La2 Ni1 O6 Pt1 (C2/m) by r2SCAN+U (remark: without LO-TO splitting) -> top optical phonon 661 cm⁻¹
La3 Pd4 Zn4 (Immm) by DFT-r2SCAN (remark: without LO-TO splitting) -> top optical phonon 186 cm⁻¹
LiTiSi2O6 pyroxene by r2SCAN+U (remark: has imaginary modes; without LO-TO splitting) -> top optical phonon 1093 cm⁻¹
Cr1 Li1 S2 (P-3m1) by DFT-r2SCAN (remark: without LO-TO splitting) -> top optical phonon 382 cm⁻¹
Ba(OH)2·3H2O (Pnma) by r2SCAN+rVV10 (remark: without LO-TO splitting) -> top optical phonon 3687 cm⁻¹
TcH3C2O2Cl2 (P-1) by r2SCAN+rVV10 (remark: without LO-TO splitting) -> top optical phonon 3158 cm⁻¹
Cu2 Sn1 Te3 (Imm2) by r2SCAN+rVV10 (remark: without LO-TO splitting) -> top optical phonon 189 cm⁻¹
BaLaScO4 (I4mm) by DFT-r2SCAN (remark: has imaginary modes; without LO-TO splitting) -> top optical phonon 571 cm⁻¹